Computed values

MgAl₂CGe (space group P3m1), under an applied pressure of 6 GPa; BLYP; D(E) averaged from about 0.2 eV below to about 0.2 eV above EF 0.146 states/eV per atom
FeCo9 (space group P-6m2); GGA-PBEsol; D(E) averaged from about 0.2 eV below to about 0.2 eV above EF 0.948 states/eV per atom; electron spin polarization in an energy window around EF -59.86 %; maximum atom-resolved spin moment 2.374 μB
Ca2SbVO6 (space group I4/m); DFT-LDA; D(E) averaged from about 0.2 eV below to about 0.2 eV above EF 0.566 states/eV per atom; electron spin polarization in an energy window around EF 79.95 %; maximum atom-resolved spin moment 1.296 μB
HfZrNiAl (space group F-43m); r²SCAN; D(E) averaged from about 0.2 eV below to about 0.2 eV above EF 1.626 states/eV per atom; mean Fermi speed 2.105 10⁵ m/s
Zr₅C₂N₃ (space group R-3m), -0.75% biaxial strain parallel to (0001); GGA-PBE; D(E) averaged from about 0.2 eV below to about 0.2 eV above EF 0.256 states/eV per atom; total energy per atom referenced to zero strain 2.325 meV per atom; half-trace of the in-plane stress tensor (compression negative) -3.814 GPa
NiMn (space group R-3m); GGA-PBEsol (remark: doubtful); D(E) averaged from about 0.2 eV below to about 0.2 eV above EF 1.649 states/eV per atom; mean Fermi speed 2.811 10⁵ m/s
Li₂Y (space group Fd-3m), lattice parameters set to Li₂Ca values; DFT-LDA; D(E) averaged from about 0.2 eV below to about 0.2 eV above EF 0.987 states/eV per atom; arithmetic mean of the Voigt and Reuss shear moduli 7.65 GPa; E_VRH 19.70 GPa; elastic modulus C11 27.40 GPa; elastic modulus C12 9.47 GPa; elastic modulus C44 6.88 GPa
Nb₂CAs MAX phase (space group P6₃/mmc), +0.75% biaxial strain parallel to (0001); LDA (VWN); D(E) averaged from about 0.2 eV below to about 0.2 eV above EF 0.342 states/eV per atom
CuSiP₂ (space group I-42d), -1.2% biaxial strain parallel to (001); DFT-LDA; D(E) averaged from about 0.2 eV below to about 0.2 eV above EF 0.545 states/eV per atom
LaAlGa₂S₆ (space group P4/mmm); GGA-PBE; D(E) averaged from about 0.2 eV below to about 0.2 eV above EF 0.638 states/eV per atom
WC-type zirconium monosulfide (space group P-6m2); DFT-LDA (remark: doubtful); D(E) averaged from about 0.2 eV below to about 0.2 eV above EF 0.130 states/eV per atom
TiBiRu₂O₆ (space group R3); rSCAN; D(E) averaged from about 0.2 eV below to about 0.2 eV above EF 0.714 states/eV per atom